| crystal | space group | method | result |
|---|---|---|---|
| MgInVS₄ | Imma, orthorhombic | r2SCAN | effective hole mass parallel to a 1.7 mₑ; hole effective mass along the b axis 3.7 mₑ; hole effective mass along the c axis 5.6 mₑ |
| La₃MoN₅ | I4/mcm, tetragonal | r2SCAN | in-plane (ab) hole effective mass 0.68 mₑ; hole effective mass along the c axis 4.8 mₑ |
| NaSr₃TaO₆ | R-3c, rhombohedral | r2SCAN | in-plane (ab) hole effective mass 4.5 mₑ; hole effective mass along the c axis 3.5 mₑ |
| K₂Pa₂O₅F₂ | I4/mmm, tetragonal | r2SCAN | in-plane (ab) hole effective mass 0.65 mₑ |